Relaxed structures from a DFT study of Si on Al's site in GaAlSb2 (P-4m2)

They can include metastable forms and reference structures, such as a clean host or a free molecule. Learned potentials proposed many of the starting structures, and made any amorphous part.

A periodic cell (Al11Ga12Sb24Si, charge +1), relaxed in r2SCAN+rVV10:
48
Lattice="-4.3383 -8.6766 -6.1288 4.3383 -8.6766 6.1288 -8.6766 4.3383 6.1288" pbc="T T T"
Si -2.174 -6.508 -3.068
Al -6.506 -6.496 -3.023
Sb -2.177 -8.638 -1.555
Sb -2.177 -4.378 -1.558
Sb -2.156 -13.004 -1.511
Sb -6.52 -8.684 -1.533
Sb -6.533 -4.316 -1.513
Ga -4.335 -13.005 -0.004
Ga -4.363 -8.649 -0.004
Ga -12.987 -4.354 0.001
Ga -8.711 -4.358 0.014
Ga -4.364 -4.364 -0.007
Sb 0.029 -15.179 1.545
Sb -4.32 -10.831 1.501
Sb -0.01 -10.82 1.512
Sb -8.678 -6.52 1.524
Sb -4.343 -6.505 1.532
Sb -0.008 -6.514 1.548
Sb -8.713 -2.169 1.545
Sb -4.353 -2.183 1.499
Sb -0.031 -2.194 1.499
Al -6.497 -10.835 3.045
Al -10.862 -6.512 3.035
Al -2.172 -10.833 3.068
Al -6.514 -6.502 3.07
Al -2.184 -6.515 3.089
Al 2.177 -6.507 3.079
Al -6.509 -2.18 3.085
Al -2.193 -2.179 3.062
Sb -6.502 -13.005 4.583
Sb -6.504 -8.677 4.591
Sb -2.175 -8.686 4.628
Sb 2.176 -8.683 4.621
Sb -6.495 -4.344 4.61
Sb -2.167 -4.338 4.605
Sb -6.494 -0.002 4.595
Ga -8.648 -8.651 6.134
Ga -4.363 -8.655 6.139
Ga 0.002 -8.674 6.138
Ga -8.661 -4.304 6.119
Ga -4.327 -4.334 6.137
Ga -8.659 -0.042 6.119
Ga -4.34 -0.009 6.134
Sb 0.03 -6.497 7.642
Sb -4.315 -6.5 7.657
Sb -4.341 -2.171 7.655
Al -6.499 -6.499 9.167
Al -2.141 -6.508 9.193

A periodic cell (Al11Ga12Sb24Si, charge -1), relaxed in r2SCAN+rVV10 with forces of up to 0.14 eV/Å left:
48
Lattice="-4.3383 -8.6766 -6.1288 4.3383 -8.6766 6.1288 -8.6766 4.3383 6.1288" pbc="T T T"
Al -6.415 -6.51 -3.164
Sb -6.537 -8.656 -1.564
Sb -2.176 -8.666 -1.563
Sb -2.186 -4.373 -1.56
Sb -2.177 -13.02 -1.537
Sb -6.548 -4.376 -1.544
Ga -0.045 -8.773 0.018
Ga -4.361 -8.651 -0.03
Ga -8.733 -4.357 -0.038
Ga -4.37 -4.354 -0.012
Ga -0.042 -4.261 0.002
Ga -0.054 -17.235 0.079
Ga -0.055 -13.137 0.087
Sb -0.025 -6.519 1.449
Sb -4.341 -10.841 1.489
Sb -8.693 -6.506 1.504
Sb -4.355 -6.513 1.527
Sb -8.731 -2.156 1.453
Sb -4.362 -2.18 1.524
Sb -0.007 -2.116 1.538
Sb -0.004 -10.913 1.55
Sb 0.256 -15.188 1.697
Al -6.512 -10.829 3.049
Al -2.16 -6.516 3.047
Al 2.125 -6.512 3.033
Al -2.184 -10.868 3.071
Al -10.849 -6.508 3.051
Al -6.532 -6.507 3.062
Al -6.592 -2.157 3.054
Al -2.183 -2.163 3.056
Si -9.432 -2.179 4.003
Sb -6.579 -12.999 4.59
Sb -6.582 -8.667 4.599
Sb -2.187 -8.686 4.59
Sb 2.158 -8.68 4.592
Sb -6.542 -4.343 4.596
Sb -2.187 -4.341 4.58
Sb -6.536 0.04 4.586
Ga -0.013 -8.691 6.122
Ga -4.388 -8.644 6.082
Ga -4.359 -4.334 6.11
Ga -0.015 -4.349 6.106
Ga -4.359 0.006 6.105
Sb -4.337 -6.501 7.635
Sb 0.021 -6.512 7.636
Sb -4.355 -2.165 7.634
Al -6.5 -6.524 9.185
Al -2.157 -6.48 9.176

A periodic cell (Al11Ga12Sb24Si, charge -3), relaxed in r2SCAN+rVV10 with forces of up to 0.16 eV/Å left:
48
Lattice="-4.3383 -8.6766 -6.1288 4.3383 -8.6766 6.1288 -8.6766 4.3383 6.1288" pbc="T T T"
Ga -4.369 -8.594 -5.98
Sb -4.05 -6.543 -4.343
Al -6.409 -6.558 -3.111
Al -2.174 -10.785 -2.986
Sb -2.243 -8.419 -1.784
Sb -2.171 -4.384 -1.637
Sb -2.156 -13.005 -1.511
Sb -6.531 -8.678 -1.477
Sb -6.529 -4.402 -1.533
Ga -4.261 -8.82 -0.052
Ga -0.177 -8.713 -0.093
Ga -8.745 -4.372 -0.068
Ga -8.719 -8.593 -0.02
Ga -4.33 -4.434 0.003
Ga -0.065 -4.232 -0.009
Ga -0.024 -13.167 0.134
Sb -0.026 -6.491 1.444
Sb -8.704 -2.135 1.369
Sb -0.02 -10.871 1.512
Sb -4.371 -6.616 1.518
Sb -4.381 -2.233 1.54
Sb -4.381 -10.919 1.597
Sb -8.72 -6.482 1.552
Sb -0.022 -2.144 1.607
Al -2.17 -6.496 3.018
Al 2.12 -6.492 3.049
Al -6.563 -10.866 3.081
Al -2.168 -10.913 3.076
Al -6.527 -6.488 3.054
Al -2.213 -2.152 3.097
Al -6.625 -2.131 3.059
Si -9.194 -1.974 3.87
Sb -2.158 -8.682 4.535
Sb -6.631 -13.045 4.586
Sb -6.587 -8.665 4.586
Sb 2.181 -8.671 4.622
Sb -2.189 -4.351 4.604
Sb -6.569 -4.323 4.597
Sb -6.557 0.035 4.583
Ga -4.351 -8.631 6.023
Ga -0.018 -8.742 6.126
Ga -0.003 -4.374 6.145
Ga -4.381 -4.322 6.121
Sb -4.345 -6.507 7.618
Sb -4.371 -2.13 7.62
Sb 0.033 -6.564 7.652
Al -6.507 -6.496 9.179
Al -2.168 -6.503 9.167

A periodic cell (Al11Ga12Sb24Si, charge -2, atomic moments summing to 0.4 μB), relaxed in r2SCAN+rVV10 with forces of up to 0.17 eV/Å left:
48
Lattice="-4.3383 -8.6766 -6.1288 4.3383 -8.6766 6.1288 -8.6766 4.3383 6.1288" pbc="T T T"
Ga -4.383 -8.578 -6.022
Al -6.412 -6.535 -3.14
Al -2.169 -10.821 -3.038
Sb -2.205 -8.544 -1.672
Sb -2.179 -4.391 -1.602
Sb -2.162 -13.014 -1.522
Sb -6.531 -8.667 -1.52
Sb -6.531 -4.391 -1.542
Ga -8.73 -4.364 -0.06
Ga -4.317 -8.719 -0.027
Ga -0.111 -8.746 -0.036
Ga -4.346 -4.386 0
Ga -0.06 -4.246 -0.002
Ga -0.035 -13.149 0.114
Sb -0.025 -6.506 1.45
Sb -8.716 -2.144 1.401
Sb -4.358 -10.877 1.537
Sb -0.012 -10.889 1.534
Sb -4.368 -6.555 1.532
Sb -8.705 -6.497 1.519
Sb -4.383 -2.199 1.537
Sb -0.02 -2.13 1.574
Sb 0.269 -15.205 1.734
Al -2.165 -6.509 3.033
Al 2.122 -6.503 3.043
Al -2.177 -10.891 3.074
Al -6.533 -10.848 3.063
Al -6.538 -6.498 3.062
Al -2.205 -2.159 3.077
Al -6.621 -2.141 3.065
Si -9.289 -2.084 3.927
Sb -6.602 -13.022 4.587
Sb -6.583 -8.667 4.593
Sb -2.173 -8.685 4.563
Sb 2.166 -8.678 4.605
Sb -6.56 -4.332 4.598
Sb -2.192 -4.349 4.591
Sb -6.551 0.04 4.591
Ga -0.017 -8.713 6.125
Ga -4.369 -8.632 6.052
Ga -0.011 -4.359 6.118
Ga -4.372 -4.33 6.115
Ga -4.369 0.035 6.106
Sb -4.339 -6.502 7.63
Sb 0.027 -6.533 7.641
Sb -4.363 -2.151 7.629
Al -6.501 -6.515 9.185
Al -2.159 -6.492 9.173

A periodic cell (Al11Ga12Sb24Si, atomic moments summing to 0.4 μB), relaxed in r2SCAN+rVV10:
48
Lattice="-4.3383 -8.6766 -6.1288 4.3383 -8.6766 6.1288 -8.6766 4.3383 6.1288" pbc="T T T"
Al -2.176 -10.882 -3.063
Al -6.484 -6.503 -3.045
Si -2.158 -6.503 -3.025
Sb -2.186 -8.714 -1.561
Sb -2.16 -13.04 -1.509
Sb -6.513 -8.678 -1.53
Sb -6.524 -4.328 -1.52
Sb -2.173 -4.289 -1.547
Ga -4.336 -13.011 0.004
Ga -4.346 -8.673 -0.009
Ga -0.012 -8.669 -0.016
Ga -8.705 -4.35 0.01
Ga -12.995 -4.347 0.003
Ga -4.346 -4.334 -0.015
Ga -0.005 -4.334 0.002
Sb 0.044 -15.194 1.536
Sb -4.324 -10.834 1.515
Sb -0.008 -10.833 1.52
Sb -8.684 -6.518 1.526
Sb -4.337 -6.503 1.506
Sb 0.006 -6.505 1.514
Sb -8.7 -2.171 1.525
Sb -4.351 -2.179 1.518
Sb -0.01 -2.173 1.53
Al -6.501 -10.839 3.054
Al -2.167 -10.832 3.078
Al 2.161 -10.811 3.061
Al -6.507 -6.503 3.058
Al -2.167 -6.504 3.06
Al 2.178 -6.508 3.077
Al -6.518 -2.171 3.081
Al -2.183 -2.176 3.071
Sb -6.51 -13.014 4.585
Sb -6.513 -8.673 4.59
Sb -2.177 -8.667 4.616
Sb 2.176 -8.662 4.614
Sb -6.506 -4.344 4.603
Sb -2.166 -4.341 4.601
Sb -6.514 0.006 4.602
Ga -8.657 -8.674 6.147
Ga -4.362 -8.667 6.13
Ga 0.002 -8.679 6.135
Ga -4.332 -4.341 6.13
Ga -4.343 -0.004 6.129
Sb -4.337 -2.171 7.645
Sb -4.34 -6.506 7.653
Sb 0.022 -6.506 7.651
Al -2.159 -6.509 9.186

A periodic cell (Al23Ga24Sb48Si, atomic moments summing to 0.5 μB), relaxed in r2SCAN+rVV10:
96
Lattice="8.6766 0 -12.2576 4.3383 13.0149 -6.1288 8.6766 4.3383 12.2576" pbc="T T T"
Sb 10.843 8.675 -13.782
Sb 10.833 13.006 -13.782
Sb 15.183 13.062 -13.79
Ga 8.695 4.358 -12.268
Ga 13.013 8.681 -12.268
Ga 12.987 13.031 -12.257
Sb 8.724 2.182 -10.711
Sb 8.669 6.52 -10.736
Sb 13.029 6.52 -10.736
Sb 8.678 10.846 -10.731
Sb 13.019 10.858 -10.736
Sb 17.366 15.191 -10.701
Al 6.522 2.164 -9.168
Si 10.848 2.164 -9.195
Al 10.849 6.498 -9.23
Al 10.844 10.836 -9.191
Al 15.181 10.848 -9.193
Al 15.182 15.181 -9.185
Sb 6.491 4.344 -7.655
Sb 10.841 4.301 -7.678
Sb 6.502 8.677 -7.652
Sb 15.185 8.681 -7.652
Sb 6.504 13.014 -7.664
Sb 10.849 8.655 -7.649
Sb 10.837 13.016 -7.634
Sb 15.177 13.016 -7.646
Ga 8.649 4.297 -6.138
Ga 13.037 4.297 -6.141
Ga 8.672 8.658 -6.139
Ga 13.02 8.665 -6.131
Ga 4.358 12.996 -6.129
Ga 8.65 12.989 -6.131
Ga 13.014 13.004 -6.121
Ga 17.346 13.008 -6.13
Sb 4.338 2.171 -4.608
Sb 8.665 2.167 -4.58
Sb 4.343 6.51 -4.606
Sb 8.685 6.49 -4.617
Sb 13.004 6.488 -4.621
Sb 4.329 10.841 -4.603
Sb 8.684 10.834 -4.605
Sb 13.021 10.836 -4.598
Sb 17.353 10.844 -4.605
Sb 12.987 15.187 -4.602
Sb 17.338 15.183 -4.602
Al 6.492 2.167 -3.054
Al 6.51 6.51 -3.072
Al 10.846 6.499 -3.068
Al 15.179 6.498 -3.076
Al 10.853 10.834 -3.066
Al 15.192 10.836 -3.061
Al 6.509 10.852 -3.093
Al 15.166 15.179 -3.066
Al 19.509 15.174 -3.07
Al 10.831 15.18 -3.038
Sb 2.169 4.34 -1.538
Sb 6.507 4.345 -1.511
Sb 10.849 4.341 -1.518
Sb 15.187 4.357 -1.503
Sb 6.513 8.699 -1.524
Sb 10.849 8.671 -1.523
Sb 15.184 8.664 -1.518
Sb 10.855 13.007 -1.521
Sb 15.181 13.014 -1.525
Ga 8.68 4.337 0.002
Ga 13.014 4.333 0.007
Ga 4.317 4.357 -0.007
Ga 8.682 8.676 -0.004
Ga 13.016 8.673 -0.001
Ga 8.701 13.04 0.003
Ga 13.023 13.01 0.002
Ga 17.351 13.019 -0.013
Ga 17.342 17.345 0
Sb 4.291 2.178 1.544
Sb 8.691 6.514 1.524
Sb 13.042 6.513 1.527
Sb 13.009 10.848 1.525
Sb 8.661 10.859 1.512
Sb 13.015 15.188 1.522
Al 6.522 6.513 3.06
Al 10.863 6.508 3.062
Al 15.177 10.848 3.059
Al 10.834 10.852 3.051
Al 10.867 15.19 3.084
Al 15.183 15.173 3.056
Sb 6.521 4.347 4.603
Sb 10.846 4.341 4.6
Sb 10.841 8.686 4.594
Sb 10.836 13.015 4.608
Ga 8.687 4.336 6.128
Ga 8.68 8.672 6.121
Ga 13 8.673 6.124
Ga 13.008 13.004 6.118
Sb 8.675 6.512 7.653
Al 10.846 6.503 9.181
Al 10.848 10.85 9.18

A periodic cell (Al23Ga24Sb48Si, charge +1), relaxed in r2SCAN+rVV10:
96
Lattice="8.6766 0 -12.2576 4.3383 13.0149 -6.1288 8.6766 4.3383 12.2576" pbc="T T T"
Sb 10.848 8.68 -13.784
Sb 10.828 13.01 -13.783
Sb 15.177 13.054 -13.803
Ga 8.703 4.36 -12.26
Ga 13.019 8.693 -12.271
Ga 12.983 13.047 -12.26
Sb 8.714 2.173 -10.712
Sb 8.668 6.519 -10.741
Sb 13.028 6.527 -10.74
Sb 8.678 10.845 -10.736
Sb 13.019 10.863 -10.749
Sb 17.358 15.189 -10.714
Al 6.515 2.172 -9.165
Si 10.846 2.169 -9.195
Al 10.848 6.504 -9.228
Al 10.845 10.845 -9.198
Al 15.184 10.853 -9.204
Sb 10.841 4.303 -7.681
Sb 6.493 4.351 -7.656
Sb 6.507 8.676 -7.652
Sb 10.848 8.661 -7.661
Sb 15.185 8.685 -7.659
Sb 6.506 13.012 -7.673
Sb 10.833 13.014 -7.641
Sb 15.179 13.011 -7.65
Ga 8.649 4.313 -6.136
Ga 13.035 4.311 -6.14
Ga 8.677 8.665 -6.137
Ga 13.018 8.67 -6.138
Ga 4.365 13 -6.127
Ga 8.648 12.993 -6.131
Ga 13.01 13.008 -6.125
Ga 17.348 13.012 -6.126
Sb 4.333 2.171 -4.609
Sb 8.666 2.173 -4.587
Sb 4.34 6.506 -4.608
Sb 8.679 6.492 -4.618
Sb 13.008 6.492 -4.625
Sb 4.324 10.836 -4.611
Sb 8.681 10.834 -4.611
Sb 13.022 10.834 -4.608
Sb 17.353 10.841 -4.61
Sb 12.989 15.181 -4.607
Sb 17.338 15.183 -4.606
Al 6.49 2.171 -3.053
Al 10.842 2.169 -3.052
Al 6.504 6.508 -3.067
Al 10.847 6.501 -3.072
Al 15.18 6.498 -3.071
Al 10.852 10.835 -3.07
Al 15.192 10.838 -3.059
Al 6.503 10.854 -3.097
Al 15.165 15.181 -3.064
Al 19.508 15.182 -3.068
Al 10.835 15.182 -3.038
Sb 2.171 4.345 -1.543
Sb 6.494 4.339 -1.51
Sb 10.844 4.341 -1.52
Sb 15.194 4.346 -1.505
Sb 6.514 8.694 -1.534
Sb 10.852 8.669 -1.528
Sb 15.196 8.662 -1.516
Sb 10.857 13.003 -1.525
Sb 15.183 13.012 -1.525
Ga 8.672 4.337 0.002
Ga 13.015 4.336 0.005
Ga 4.31 4.366 0.003
Ga 8.683 8.679 -0.009
Ga 13.022 8.672 -0.003
Ga 8.696 13.047 -0.006
Ga 13.024 13.013 0.005
Ga 17.356 13.026 -0.01
Sb 4.299 2.171 1.541
Sb 8.69 6.51 1.517
Sb 13.037 6.507 1.524
Sb 13.009 10.841 1.516
Sb 8.668 10.859 1.499
Sb 13.015 15.185 1.52
Al 6.521 6.519 3.059
Al 10.86 6.511 3.065
Al 10.837 10.858 3.052
Al 15.176 10.854 3.058
Al 10.862 15.188 3.08
Al 15.185 15.174 3.056
Sb 6.52 4.348 4.599
Sb 10.847 4.338 4.599
Sb 10.844 8.685 4.593
Sb 10.839 13.015 4.609
Ga 8.687 4.339 6.129
Ga 13.003 4.337 6.135
Ga 8.68 8.676 6.12
Ga 13.001 8.68 6.128
Ga 13.013 13.004 6.122
Sb 8.67 6.509 7.646
Al 10.84 6.51 9.182
Al 10.846 10.858 9.183

A periodic cell (Al11Ga12Sb24Si, charge +1), relaxed in HSE06:
48
Lattice="-4.3383 -8.6766 -6.1288 4.3383 -8.6766 6.1288 -8.6766 4.3383 6.1288" pbc="T T T"
Si -2.174 -6.509 -3.071
Al -6.504 -6.496 -3.022
Sb -2.175 -8.637 -1.561
Sb -2.18 -4.38 -1.565
Sb -2.159 -13.006 -1.518
Sb -6.523 -8.686 -1.54
Sb -6.531 -4.315 -1.518
Ga -4.336 -13.007 0
Ga -4.365 -8.646 -0.007
Ga -12.988 -4.356 0.005
Ga -8.713 -4.356 0.012
Ga -4.365 -4.366 -0.003
Sb 0.028 -15.176 1.549
Sb -4.321 -10.828 1.504
Sb -0.007 -10.822 1.521
Sb -8.679 -6.518 1.528
Sb -4.341 -6.508 1.54
Sb -4.354 -2.18 1.503
Sb -0.028 -2.196 1.508
Sb -0.009 -6.511 1.552
Sb -8.71 -2.171 1.553
Al -6.494 -10.835 3.046
Al -10.859 -6.512 3.036
Al -2.172 -10.833 3.066
Al -6.514 -6.503 3.067
Al -2.181 -6.515 3.09
Al 2.177 -6.507 3.077
Al -6.507 -2.18 3.086
Al -2.193 -2.179 3.06
Sb -6.506 -13.007 4.576
Sb -6.503 -8.676 4.585
Sb -2.178 -8.688 4.621
Sb 2.177 -8.682 4.615
Sb -6.498 -4.346 4.603
Sb -2.165 -4.337 4.599
Sb -6.493 0 4.589
Ga -4.364 -8.656 6.143
Ga 0 -8.671 6.136
Ga -8.65 -8.648 6.132
Ga -8.661 -4.306 6.123
Ga -4.329 -4.332 6.135
Ga -8.661 -0.04 6.117
Ga -4.341 -0.011 6.138
Sb -4.316 -6.497 7.66
Sb 0.033 -6.499 7.651
Sb -4.338 -2.173 7.663
Al -6.497 -6.499 9.168
Al -2.141 -6.508 9.19

A periodic cell (Al11Ga12Sb24Si, net moment 1 μB), relaxed in HSE06:
48
Lattice="-4.3383 -8.6766 -6.1288 4.3383 -8.6766 6.1288 -8.6766 4.3383 6.1288" pbc="T T T"
Al -2.174 -10.882 -3.062
Al -6.482 -6.503 -3.044
Si -2.158 -6.504 -3.027
Sb -2.184 -8.713 -1.567
Sb -2.177 -4.291 -1.554
Sb -2.163 -13.042 -1.516
Sb -6.517 -8.68 -1.537
Sb -6.522 -4.327 -1.526
Ga -4.336 -13.013 0.008
Ga -4.348 -8.671 -0.011
Ga -0.012 -8.671 -0.011
Ga -12.996 -4.349 0.008
Ga -8.707 -4.348 0.008
Ga -4.347 -4.336 -0.011
Ga -0.007 -4.332 0
Sb 0.043 -15.191 1.54
Sb -4.325 -10.832 1.518
Sb -0.005 -10.835 1.529
Sb -8.685 -6.515 1.529
Sb -4.334 -6.505 1.514
Sb 0.005 -6.502 1.518
Sb -8.698 -2.173 1.534
Sb -4.352 -2.176 1.522
Sb -0.007 -2.176 1.539
Al -6.498 -10.839 3.056
Al -2.168 -10.832 3.076
Al 2.163 -10.811 3.062
Al -6.507 -6.504 3.055
Al -2.165 -6.504 3.061
Al -6.516 -2.171 3.082
Al -2.183 -2.176 3.068
Sb -6.513 -13.016 4.578
Sb -6.511 -8.671 4.585
Sb -2.18 -8.669 4.609
Sb 2.178 -8.661 4.609
Sb -6.51 -4.346 4.597
Sb -2.164 -4.34 4.596
Sb -6.512 0.008 4.597
Ga -8.659 -8.671 6.145
Ga -4.362 -8.669 6.135
Ga 0.001 -8.676 6.132
Ga -4.334 -4.338 6.128
Ga -4.343 -0.006 6.133
Sb -4.34 -6.503 7.657
Sb 0.025 -6.508 7.659
Sb -4.334 -2.173 7.654
Al -2.159 -6.51 9.183
Al -6.499 -2.17 9.203

A periodic cell (Al11Ga12Sb24Si, charge -1), relaxed in HSE06:
48
Lattice="-4.3383 -8.6766 -6.1288 4.3383 -8.6766 6.1288 -8.6766 4.3383 6.1288" pbc="T T T"
Al -6.412 -6.509 -3.185
Sb -2.166 -8.662 -1.559
Sb -6.529 -8.643 -1.57
Sb -6.546 -4.387 -1.554
Sb -2.179 -4.377 -1.559
Sb -2.173 -13.005 -1.548
Ga -0.042 -8.77 0.027
Ga -4.357 -8.658 -0.03
Ga -8.728 -4.355 -0.036
Ga -4.369 -4.349 -0.016
Ga -0.044 -4.258 0.011
Ga -0.061 -17.213 0.072
Ga -0.06 -13.161 0.087
Sb -0.01 -10.93 1.543
Sb -4.339 -10.845 1.5
Sb -8.687 -6.506 1.513
Sb -4.352 -6.511 1.521
Sb -0.013 -6.516 1.459
Sb -8.733 -2.155 1.46
Sb -4.349 -2.18 1.53
Sb -0.008 -2.093 1.531
Sb 0.277 -15.192 1.719
Al -10.855 -6.495 3.047
Al -2.158 -6.517 3.042
Al 2.129 -6.512 3.046
Al -6.589 -2.159 3.046
Al -2.179 -10.869 3.075
Al -6.515 -10.832 3.051
Al -6.524 -6.504 3.065
Al -2.173 -2.159 3.06
Si -9.45 -2.177 3.989
Sb -6.578 -13 4.592
Sb -6.588 -8.67 4.597
Sb -2.189 -8.682 4.589
Sb 2.154 -8.695 4.58
Sb -6.55 -4.334 4.591
Sb -2.193 -4.344 4.579
Sb -6.548 0.023 4.587
Ga -0.013 -8.69 6.122
Ga -4.393 -8.646 6.083
Ga -4.367 -4.338 6.111
Ga -0.013 -4.344 6.101
Ga -4.359 0.009 6.1
Sb -4.34 -6.507 7.644
Sb 0.005 -6.507 7.638
Sb -4.36 -2.162 7.636
Al -6.51 -6.535 9.181
Al -2.163 -6.488 9.186

A periodic cell (Al11Ga12Sb24Si, charge -3), relaxed in HSE06:
48
Lattice="-4.3383 -8.6766 -6.1288 4.3383 -8.6766 6.1288 -8.6766 4.3383 6.1288" pbc="T T T"
Ga -4.387 -8.582 -5.984
Sb -4.049 -6.532 -4.355
Al -6.406 -6.564 -3.133
Al -2.171 -10.777 -2.982
Sb -2.232 -8.425 -1.772
Sb -2.155 -4.381 -1.627
Sb -2.152 -13.001 -1.519
Sb -6.521 -8.671 -1.482
Sb -6.526 -4.419 -1.545
Ga -4.255 -8.827 -0.05
Ga -0.172 -8.716 -0.091
Ga -8.746 -4.37 -0.071
Ga -8.71 -8.594 -0.017
Ga -4.329 -4.439 -0.001
Ga -0.056 -4.229 0.002
Ga -0.029 -13.163 0.128
Sb -0.022 -6.495 1.44
Sb -8.698 -2.135 1.376
Sb -0.025 -10.873 1.513
Sb -4.376 -6.62 1.521
Sb -4.373 -2.241 1.545
Sb -4.383 -10.921 1.609
Sb -8.715 -6.48 1.557
Sb -0.012 -2.127 1.609
Al -2.169 -6.497 3.01
Al -6.566 -10.871 3.089
Al -2.168 -10.916 3.081
Al -6.527 -6.485 3.06
Al 2.115 -6.491 3.051
Al -6.625 -2.122 3.062
Al -2.203 -2.149 3.096
Si -9.208 -1.97 3.86
Sb -2.155 -8.678 4.532
Sb -6.64 -13.051 4.591
Sb -6.589 -8.665 4.584
Sb 2.172 -8.677 4.605
Sb -2.195 -4.353 4.599
Sb -6.574 -4.312 4.591
Sb -6.555 0.031 4.59
Ga -4.352 -8.635 6.024
Ga -0.014 -8.745 6.131
Ga -0.002 -4.367 6.14
Ga -4.388 -4.324 6.119
Sb -4.35 -6.512 7.624
Sb -4.375 -2.131 7.629
Sb 0.02 -6.557 7.651
Al -6.515 -6.506 9.177
Al -2.175 -6.509 9.172

A periodic cell (Al11Ga12Sb24Si, charge -2, net moment 1 μB), relaxed in HSE06:
48
Lattice="-4.3383 -8.6766 -6.1288 4.3383 -8.6766 6.1288 -8.6766 4.3383 6.1288" pbc="T T T"
Sb -4.05 -6.529 -4.381
Al -6.406 -6.537 -3.163
Al -2.17 -10.808 -3.037
Sb -2.2 -8.542 -1.667
Sb -6.534 -4.404 -1.554
Sb -2.168 -4.393 -1.595
Sb -2.16 -13.007 -1.537
Sb -6.527 -8.658 -1.529
Ga -8.732 -4.364 -0.059
Ga -4.316 -8.72 -0.029
Ga -0.11 -8.75 -0.03
Ga -4.349 -4.383 -0.006
Ga -0.054 -4.242 0.006
Ga -0.054 -17.236 0.107
Ga -0.046 -13.166 0.112
Sb -0.019 -6.508 1.447
Sb -8.717 -2.143 1.41
Sb -4.359 -10.874 1.547
Sb -0.014 -10.904 1.53
Sb -4.367 -6.552 1.528
Sb -8.701 -6.494 1.53
Sb -4.37 -2.205 1.548
Sb -0.01 -2.109 1.571
Al -2.162 -6.505 3.027
Al 2.121 -6.506 3.047
Al -6.536 -10.851 3.068
Al -2.173 -10.893 3.076
Al -6.532 -6.496 3.065
Al -2.19 -2.155 3.077
Al -6.621 -2.14 3.063
Si -9.307 -2.083 3.915
Sb -6.607 -13.025 4.59
Sb -6.592 -8.668 4.593
Sb -2.172 -8.68 4.559
Sb 2.163 -8.689 4.593
Sb -6.565 -4.327 4.595
Sb -2.193 -4.348 4.591
Sb -6.553 0.031 4.591
Ga -0.014 -8.717 6.129
Ga -4.372 -8.636 6.051
Ga -0.005 -4.353 6.119
Ga -4.377 -4.333 6.116
Ga -4.365 0.041 6.107
Sb -4.345 -6.51 7.635
Sb 0.013 -6.53 7.644
Sb -4.366 -2.149 7.633
Al -6.51 -6.528 9.184
Al -2.168 -6.497 9.178

A periodic cell (Al11Ga12Sb24Si, charge +1), relaxed in DD-RSH-CAM:
48
Lattice="-4.3383 -8.6766 -6.1288 4.3383 -8.6766 6.1288 -8.6766 4.3383 6.1288" pbc="T T T"
Si -2.174 -6.509 -3.071
Al -6.504 -6.495 -3.022
Sb -2.175 -8.637 -1.57
Sb -2.18 -4.38 -1.574
Sb -2.159 -13.006 -1.527
Sb -6.523 -8.686 -1.548
Sb -6.531 -4.314 -1.527
Ga -4.335 -13.007 0
Ga -4.365 -8.646 -0.007
Ga -12.988 -4.356 0.005
Ga -8.713 -4.356 0.012
Ga -4.365 -4.366 -0.003
Sb -4.321 -10.829 1.513
Sb -0.008 -10.822 1.529
Sb -8.679 -6.518 1.537
Sb -4.341 -6.507 1.549
Sb -4.354 -2.18 1.512
Sb -0.029 -2.196 1.516
Sb 0.028 -15.176 1.558
Sb -0.009 -6.511 1.561
Sb -8.711 -2.171 1.562
Al -6.495 -10.835 3.046
Al -10.859 -6.512 3.036
Al -2.172 -10.833 3.066
Al -6.515 -6.503 3.067
Al -2.182 -6.515 3.09
Al 2.177 -6.507 3.077
Al -6.507 -2.18 3.086
Al -2.193 -2.179 3.06
Sb -6.505 -13.007 4.568
Sb -6.503 -8.676 4.577
Sb -2.178 -8.688 4.612
Sb 2.177 -8.682 4.607
Sb -6.498 -4.346 4.594
Sb -2.165 -4.337 4.591
Sb -6.493 0 4.58
Ga -4.363 -8.656 6.143
Ga 0.001 -8.672 6.136
Ga -8.649 -8.649 6.132
Ga -8.661 -4.306 6.123
Ga -4.329 -4.332 6.135
Ga -8.66 -0.04 6.117
Ga -4.341 -0.011 6.138
Sb -4.316 -6.497 7.669
Sb 0.033 -6.499 7.659
Sb -4.338 -2.173 7.672
Al -6.497 -6.499 9.168
Al -2.141 -6.508 9.19

A periodic cell (Al11Ga12Sb24Si, net moment 1 μB), relaxed in DD-RSH-CAM:
48
Lattice="-4.3383 -8.6766 -6.1288 4.3383 -8.6766 6.1288 -8.6766 4.3383 6.1288" pbc="T T T"
Al -2.174 -10.882 -3.062
Al -6.482 -6.503 -3.044
Si -2.159 -6.504 -3.027
Sb -2.184 -8.713 -1.575
Sb -2.176 -4.291 -1.563
Sb -2.163 -13.041 -1.525
Sb -6.516 -8.68 -1.546
Sb -6.522 -4.327 -1.535
Ga -4.336 -13.013 0.007
Ga -4.348 -8.671 -0.011
Ga -0.012 -8.671 -0.012
Ga -12.995 -4.349 0.007
Ga -8.707 -4.348 0.008
Ga -4.346 -4.336 -0.011
Ga -0.007 -4.332 0
Sb 0.043 -15.191 1.548
Sb -4.325 -10.832 1.527
Sb -0.006 -10.835 1.538
Sb -8.685 -6.515 1.538
Sb -4.334 -6.505 1.523
Sb 0.005 -6.503 1.527
Sb -8.698 -2.173 1.542
Sb -4.352 -2.176 1.531
Sb -0.007 -2.176 1.547
Al -6.499 -10.839 3.056
Al -2.168 -10.832 3.076
Al 2.163 -10.811 3.061
Al -6.507 -6.504 3.055
Al -2.165 -6.504 3.061
Al -6.516 -2.171 3.082
Al -2.183 -2.176 3.068
Sb -6.513 -13.015 4.569
Sb -6.511 -8.671 4.576
Sb -2.18 -8.669 4.6
Sb 2.178 -8.661 4.6
Sb -6.509 -4.346 4.588
Sb -2.164 -4.34 4.587
Sb -6.512 0.008 4.588
Ga -8.658 -8.672 6.145
Ga -4.362 -8.669 6.135
Ga 0.001 -8.676 6.133
Ga -4.334 -4.338 6.128
Ga -4.343 -0.006 6.133
Sb -4.341 -6.504 7.666
Sb 0.025 -6.508 7.668
Sb -4.335 -2.173 7.662
Al -2.159 -6.51 9.184
Al -6.499 -2.17 9.203
